SOGGA run on Mg8YAg4 [C2/m], Li-for-Mg substitution (Li_Mg) (12-fold site), 1 in every 16 substituted (remark: doubtful: it includes the strain energy of another functional's geometry) finished: substitution energy = 0.09 eV
r2SCAN run on BaYSe2F [P4/mmm], La-for-Y substitution (La_Y), 1 in every 8 substituted finished: substitution energy = 0.46 eV
MACE-MPA-0 (machine-learned potential) run on NbMo3S6Se2 [Pm], Sb-for-Se substitution (Sb_Se) (next to 1 Mo and 2 Nb), 1 in every 4 substituted (remark: doubtful: it includes the strain energy of another functional's geometry) finished: substitution energy = 1.61 eV
PET-OMAD-S (machine-learned potential) run on ordered Sn0.5Ge0.5 [Cm], As-for-Ge substitution (As_Ge) (next to 2 Ge and 2 Sn), 1 in every 18 substituted finished: substitution energy = 0.13 eV
vdW-DF-cx run on In4AlN2As3 [Cm], Cd-for-In substitution (Cd_In) (next to 4 As), 1 in every 12 substituted (remark: doubtful: it includes the strain energy of another functional's geometry) finished: substitution energy = 0.38 eV
OFR2 run on CrTa2NbC4 [R3m], Sn-for-Nb substitution (Sn_Nb), 1 in every 4 substituted (remark: doubtful: it includes the strain energy of another functional's geometry) finished: substitution energy = 5.65 eV
SCAN+rVV10 run on K2MgCl2I2 [I4/mmm], Te-for-Cl substitution (Te_Cl), 1 in every 10 substituted (remark: doubtful: it includes the strain energy of another functional's geometry) finished: substitution energy = 3.81 eV
rVV10 run on Ta2PdSe6 [C2/m], Cl-for-Se substitution (Cl_Se) (site 3 of 3), 1 in every 30 substituted finished: substitution energy = -0.78 eV
r2SCAN run on indium(I) selenide (In2Se) [P6_3/mmc], Cd-for-In substitution (Cd_In), 1 in every 16 substituted finished: substitution energy = -0.14 eV
rev-vdW-DF2 run on niobium diselenide (NbSe2) [P6_3/mmc], Sc-for-Nb substitution (Sc_Nb) (site 2 of 2), 1 in every 12 substituted (remark: doubtful: it includes the strain energy of another functional's geometry) finished: substitution energy = -0.71 eV
rVV10 run on SnSb2Te4 [R-3m], Cr substituting for Sb, 1 in 8 finished: substitution energy = 0.45 eV
PBEsol run on Al6C3N2 [R-3m], Mo-for-Al substitution (Mo_Al) (next to 3 C), 1 in every 18 substituted (remark: doubtful) finished: substitution energy = 2.73 eV